DFT results

PdAg3(10-10) surface [P6_3/mmc, no. 194], 9.8 Å film
functional: DFT-PBEsol
remark: doubtful
density of electronic states g(E) within roughly 0.2 eV on either side of the Fermi level: 0.334 states/eV per atom

LaPdCuSn2(100) surface [P4/nmm, no. 129], 9.0 Å film
functional: rev-vdW-DF2
density of electronic states g(E) within roughly 0.2 eV on either side of the Fermi level: 0.640 states/eV per atom